[PET-OMat-S (machine-learned potential)] NaTh3 [Pm-3m], K_Na, 1 of 8 replaced: substitution energy E_sub = 1.17 eV
[PBE] Hf2ZrCN [R3m], B_N, 1 of 7 replaced: substitution energy E_sub = 2.26 eV
[PBEsol+D3] Ga6PAs5 [P3m1], In_Ga (site 1 of 6), 1 of 18 replaced (remark: doubtful: it includes the strain energy of another functional's geometry): substitution energy E_sub = 0.20 eV
[PBEsol] BaSeS [Cc], As_S, 1 of 8 replaced (remark: doubtful: it includes the strain energy of another functional's geometry): substitution energy E_sub = 1.60 eV
[PBE+rVV10L] 4H-SiC [P63mc], Al substituting for Si (site 2 of 2), 1 in 16 (remark: doubtful: it includes the strain energy of another functional's geometry): substitution energy E_sub = 1.69 eV
[AM05] corundum V2O3, F_O, 1 of 24 replaced (remark: doubtful: it includes the strain energy of another functional's geometry): substitution energy E_sub = 0.80 eV
[RPBE] CuIn2Al3O8 [P1], Sn_In (site 2 of 2), 1 of 4 replaced (remark: doubtful: it includes the strain energy of another functional's geometry): substitution energy E_sub = 1.40 eV
[optB88-vdW] MoSeTe [P-6m2], Sb_Te, 1 of 8 replaced (remark: doubtful: it includes the strain energy of another functional's geometry): substitution energy E_sub = 1.15 eV
[MACE-MPA-0 (machine-learned potential)] Co3NiSi4 [R3], Pt_Ni, 1 of 4 replaced: substitution energy E_sub = 0.55 eV
[LDA] rhombohedral KNbO3, Ta_Nb, 1 of 9 replaced (remark: doubtful: it includes the strain energy of another functional's geometry): substitution energy E_sub = -1.18 eV
[PBE] W2MoN3 [P3m1], In_Mo (site 2 of 2), 1 of 8 replaced: substitution energy E_sub = 2.51 eV
[r2SCAN] Ga4Al2N5P [P3m1], Sn_Al (next to 4 N), 1 of 8 replaced: substitution energy E_sub = 4.76 eV